DFT results

Q: What does GGA-PBEsol give for M'-DyTaO4 (remark: not the ground state)?
A: The total magnetic moment per atom is 0.83 μB per atom.